Computed values

We ran r²SCAN-D4/SMD//B3LYP-D4 on the aq. reaction producing GeH4 + GeH2(OH)(GeH3) from H2O + GeH2(GeH3)2 (pure water as a continuum only, non-dissociated solutes at 1 mol/L) (remark: checked against only a few measurements) and found that its Gibbs energy of reaction at 25 °C is 10.3 kJ/mol.
When H2O2 + Hf(OH)3(OHfF(OH)2) → HfF(OH)2(OOH) + Hf(OH)4 (in water) (pure water as a continuum only, non-dissociated solutes at 1 mol/L) is calculated with PBE0-D3(BJ)/SMD//B3LYP-D4 (remark: checked against only a few measurements), the Gibbs energy of reaction at 25 °C is 7.7 kJ/mol.
We ran ωB97M-V/C-PCM//B3LYP-D4 on the aqueous reaction H2O2 + H16OSi10 (SMILES O[SiH]1[SiH]2[SiH2][SiH]3[SiH2][SiH]([SiH2]2)[SiH2][SiH]1[SiH2]3) → H2O + H16O2Si10 (SMILES O[SiH]1O[SiH]2[SiH2][SiH]3[SiH2][SiH]([SiH2]2)[SiH2][SiH]1[SiH2]3) (pure water as a continuum only, non-dissociated solutes at 1 mol/L) (remark: checked against only a few measurements) and found that its Gibbs energy of reaction at 25 °C is -501.4 kJ/mol.
When the reaction H2O2 + [Si(OH)3(SiH2BH3)]⁻ = H2O + [Si(OH)3(OSiH2BH3)]⁻ (aqueous, as written) (pure water as a continuum only, non-dissociated solutes at 1 mol/L) is calculated with PBE0-D3(BJ)/SMD//B3LYP-D4 (remark: checked against only a few measurements), the Gibbs energy of reaction at 25 °C is -521.7 kJ/mol.
When the aqueous reaction HCl + Mo(O)2(OH)(OMo(O)2(OH)) → Mo(O)2Cl(OH) + Mo(O)2(OH)2 (undissociated molecules at 1 mol/L in pure water, no explicit solvent) is calculated with ωB97M-V/C-PCM//B3LYP-D4 (remark: checked against only a few measurements), the Gibbs energy of reaction at 25 °C is -15.2 kJ/mol.
We ran LC-ωPBE-D3(BJ)/SMD//B3LYP-D4 on the aqueous reaction H3PO4 + Y(OH)2(OYF(OH)(H2O))(H2O) → YF(OH)(OP(O)(OH)2)(H2O) + Y(OH)3(H2O) (pure water as a continuum only, non-dissociated solutes at 1 mol/L) (remark: checked against only a few measurements) and found that its Gibbs energy of reaction at 25 °C is -36.4 kJ/mol.
We ran r²SCAN-D4/SMD//B3LYP-D4 on the aqueous reaction H2O2 + Al(OH)2(NHAl(OH)2(H2O))(H2O) → Al(OH)2(OOH)(H2O) + Al(OH)2(NH2)(H2O) (undissociated molecules at 1 mol/L in pure water, no explicit solvent) (remark: checked against only a few measurements) and found that its Gibbs energy of reaction at 25 °C is -17.9 kJ/mol.
We ran DLPNO-CCSD(T)/CBS//B3LYP-D4 plus ωB97M-V/SMD solvation on the aqueous reaction H2O2 + SiH2(OH)(SiH2PH2) → H2O + SiH2(OH)(OSiH2PH2) (undissociated molecules at 1 mol/L in pure water, no explicit solvent) (remark: checked against only a few measurements) and found that its Gibbs energy of reaction at 25 °C is -544.5 kJ/mol.
We ran PBE0-D3(BJ)/SMD//B3LYP-D4 on the aqueous reaction CH3C(O)OOH + H16Si10 (SMILES [SiH2]1[SiH]2[SiH2][SiH]3[SiH2][SiH]1[SiH2][SiH]([SiH2]2)[SiH2]3) → CH3COOH + H16OSi10 (SMILES O[Si]12[SiH2][SiH]3[SiH2][SiH]([SiH2][SiH]([SiH2]3)[SiH2]1)[SiH2]2) (pure water as a continuum only, non-dissociated solutes at 1 mol/L) (remark: checked against only a few measurements) and found that its Gibbs energy of reaction at 25 °C is -390.1 kJ/mol.
We ran ωB97M-V/C-PCM//B3LYP-D4 on the aqueous reaction HCl + Ga(OH)2(OGaF(OH)(H2O))(H2O) → GaFCl(OH)(H2O) + Ga(OH)3(H2O) (undissociated molecules at 1 mol/L in pure water, no explicit solvent) (remark: checked against only a few measurements) and found that its Gibbs energy of reaction at 25 °C is -15.5 kJ/mol.
We ran r²SCAN-D4/SMD//B3LYP-D4 on the aqueous reaction H3PO4 + GaCl2(NH2)(H2O) → NH3 + P(O)(OH)2(OGaCl2(H2O)) (undissociated molecules at 1 mol/L in pure water, no explicit solvent) (remark: checked against only a few measurements) and found that its Gibbs energy of reaction at 25 °C is 20.2 kJ/mol.
We ran LC-ωPBE-D3(BJ)/SMD//B3LYP-D4 on the aq. reaction producing SiH2(OH)2 + AsH3 from H2O + SiH2(OH)(AsH2) (pure water as a continuum only, non-dissociated solutes at 1 mol/L) (remark: checked against only a few measurements) and found that its Gibbs energy of reaction at 25 °C is -74.6 kJ/mol.
We ran ωB97M-V/SMD//B3LYP-D4 on the aq. reaction producing SiF3Cl + Si(OH)4 from HCl + Si(OH)3(OSiF3) (pure water as a continuum only, non-dissociated solutes at 1 mol/L) (remark: checked against only a few measurements) and found that its Gibbs energy of reaction at 25 °C is 31.0 kJ/mol and its electronic energy of reaction is 34.4 kJ/mol.
When H2O2 + Ti(OH)2(OOH)(NHTi(OH)3) → Ti(OH)2(OOH)2 + Ti(OH)3(NH2) (in water) (pure water as a continuum only, non-dissociated solutes at 1 mol/L) is calculated with ωB97M-V/C-PCM//B3LYP-D4 (remark: checked against only a few measurements), the Gibbs energy of reaction at 25 °C is -57.0 kJ/mol.
When HF + Si(OH)(NH2)2(N(SiH3)2) → SiF(OH)(NH2)2 + SiH3(NHSiH3) (in water) (pure water as a continuum only, non-dissociated solutes at 1 mol/L) is calculated with ωB97M-V/SMD//B3LYP-D4 (remark: checked against only a few measurements; the continuum hydrates HF too weakly), the Gibbs energy of reaction at 25 °C is -82.5 kJ/mol and the electronic energy of reaction is -68.6 kJ/mol.
When H2O + Sn(OH)3(OGa(OH)2(H2O)) → Ga(OH)3(H2O) + Sn(OH)4 (in water) (pure water as a continuum only, non-dissociated solutes at 1 mol/L) is calculated with PBE0-D3(BJ)/SMD//B3LYP-D4 (remark: checked against only a few measurements), the Gibbs energy of reaction at 25 °C is 0.6 kJ/mol.
When the aqueous reaction H4O6Si4 (SMILES O1[SiH]2O[SiH]3O[SiH]1O[SiH](O2)O3) + H3PO4 → H7O10PSi4 (SMILES O=P(O)(O)O[SiH]1O[SiH]2O[SiH](O)O[SiH](O2)O1) (pure water as a continuum only, non-dissociated solutes at 1 mol/L) is calculated with DLPNO-CCSD(T)/CBS//B3LYP-D4 plus ωB97M-V/SMD solvation (remark: checked against only a few measurements), the Gibbs energy of reaction at 25 °C is -54.2 kJ/mol.
We ran ωB97M-V/SMD//B3LYP-D4 on the aq. reaction producing HCl + Si(OH)(OSiH3)3 from HOCl + SiH(OSiH3)3 (pure water as a continuum only, non-dissociated solutes at 1 mol/L) (remark: checked against only a few measurements) and found that its Gibbs energy of reaction at 25 °C is -357.9 kJ/mol and its electronic energy of reaction is -366.2 kJ/mol.
We ran LC-ωPBE-D3(BJ)/SMD//B3LYP-D4 on the aq. reaction producing SiF(SiH3)2(OSiH3) + H2 from HF + SiH(SiH3)2(OSiH3) (pure water as a continuum only, non-dissociated solutes at 1 mol/L) (remark: checked against only a few measurements; the continuum hydrates HF too weakly) and found that its Gibbs energy of reaction at 25 °C is -99.3 kJ/mol.
We ran PBE0-D3(BJ)/SMD//B3LYP-D4 on the aq. reaction producing SiF2(OOH)(SiH3) + SiH4 from SiF2(SiH3)2 + H2O2 (pure water as a continuum only, non-dissociated solutes at 1 mol/L) (remark: checked against only a few measurements) and found that its Gibbs energy of reaction at 25 °C is -78.4 kJ/mol.
We ran LC-ωPBE-D3(BJ)/SMD//B3LYP-D4 on the aq. reaction producing SiH3(NH2) + SiFCl(OH)2 from HF + SiCl(OH)2(NHSiH3) (pure water as a continuum only, non-dissociated solutes at 1 mol/L) (remark: checked against only a few measurements; the continuum hydrates HF too weakly) and found that its Gibbs energy of reaction at 25 °C is -55.8 kJ/mol.
We ran LC-ωPBE-D3(BJ)/SMD//B3LYP-D4 on the aqueous reaction H2O + P(O)(OH)2(OP(O)(OH)2) → H3PO4 + H3PO4 (undissociated molecules at 1 mol/L in pure water, no explicit solvent) (remark: checked against only a few measurements) and found that its Gibbs energy of reaction at 25 °C is -25.9 kJ/mol.
We ran PBE0-D3(BJ)/SMD//B3LYP-D4 on the aqueous reaction Si(OCH3)3(CH2OC(O)(C(CH3)(=CH2))) + H2O → Si(OH)(OCH3)2(CH2OC(O)(C(CH3)(=CH2))) + CH3OH (pure water as a continuum only, non-dissociated solutes at 1 mol/L) (remark: checked against only a few measurements) and found that its Gibbs energy of reaction at 25 °C is -14.7 kJ/mol.
We ran DLPNO-CCSD(T)/CBS//B3LYP-D4 plus ωB97M-V/SMD solvation on the reaction between H2O and Ga(OH)2(OGaF(OH)(H2O))(H2O) in water yielding GaF(OH)2(H2O) and Ga(OH)3(H2O) (pure water as a continuum only, non-dissociated solutes at 1 mol/L) (remark: checked against only a few measurements) and found that its Gibbs energy of reaction at 25 °C is 30.4 kJ/mol.
We ran LC-ωPBE-D3(BJ)/SMD//B3LYP-D4 on the aqueous reaction H3PO4 + Si(OH)3(NHSiH3) → SiH3(NH2) + Si(OH)3(OP(O)(OH)2) (undissociated molecules at 1 mol/L in pure water, no explicit solvent) (remark: checked against only a few measurements) and found that its Gibbs energy of reaction at 25 °C is -28.0 kJ/mol.
When the aqueous reaction Cl2 + In(OH)2(PH2)(H2O) → PH2Cl + InCl(OH)2(H2O) (undissociated molecules at 1 mol/L in pure water, no explicit solvent) is calculated with DLPNO-CCSD(T)/CBS//B3LYP-D4 plus ωB97M-V/SMD solvation (remark: checked against only a few measurements), the Gibbs energy of reaction at 25 °C is -252.8 kJ/mol.
We ran DLPNO-CCSD(T)/CBS//B3LYP-D4 plus ωB97M-V/SMD solvation on the reaction HF + [Al(OH)3(NH2)]⁻ = NH3 + [AlF(OH)3]⁻ (aqueous, as written) (pure water as a continuum only, non-dissociated solutes at 1 mol/L) (remark: checked against only a few measurements; the continuum hydrates HF too weakly; continuum solvation is poor at so high a charge) and found that its Gibbs energy of reaction at 25 °C is -140.2 kJ/mol.
We ran PBE0-D3(BJ)/SMD//B3LYP-D4 on H2O + Nb(O)(OH)2(NHNb(O)(OH)2) → Nb(O)(OH)2(NH2) + Nb(O)(OH)3 (in water) (pure water as a continuum only, non-dissociated solutes at 1 mol/L) (remark: checked against only a few measurements) and found that its Gibbs energy of reaction at 25 °C is -59.4 kJ/mol.
When the aqueous reaction H2O2 + GeHF3 → H2O + GeF3(OH) (undissociated molecules at 1 mol/L in pure water, no explicit solvent) is calculated with r²SCAN-D4/SMD//B3LYP-D4 (remark: checked against only a few measurements), the Gibbs energy of reaction at 25 °C is -350.1 kJ/mol.
We ran ωB97M-V/SMD//B3LYP-D4 on the aq. reaction producing Ge(OH)2(OOH)(OGeH3) + GeH3(OH) from H2O2 + Ge(OH)2(OGeH3)2 (pure water as a continuum only, non-dissociated solutes at 1 mol/L) (remark: checked against only a few measurements) and found that its Gibbs energy of reaction at 25 °C is 15.4 kJ/mol and its electronic energy of reaction is 21.4 kJ/mol.
When the formation of P(O)(OH)2(OHf(OH)3) and Ti(OH)4 from H3PO4 and Ti(OH)3(OHf(OH)3) in water (pure water as a continuum only, non-dissociated solutes at 1 mol/L) is calculated with r²SCAN-D4/SMD//B3LYP-D4 (remark: checked against only a few measurements), the Gibbs energy of reaction at 25 °C is -8.6 kJ/mol.
When HF + Si(OH)3(OSi(OH)3) → SiF(OH)3 + Si(OH)4 (in water) (pure water as a continuum only, non-dissociated solutes at 1 mol/L) is calculated with r²SCAN-D4/SMD//B3LYP-D4 (remark: checked against only a few measurements; the continuum hydrates HF too weakly), the Gibbs energy of reaction at 25 °C is -37.0 kJ/mol.